Calculated properties

compound  case  method  remark  lowest single-hop barrier (charge +1, from H on metal to a hydroxyl) [eV]  lowest single-hop barrier (charge +1, H moves among the metals) [eV]
oxygen vacancy containing a single hydrogen atom, low-density amorphous InGaZnO₄, 4.75 g/cc  site average  HISS  a learned potential made the glass; not checked against measurements  1.47  1.74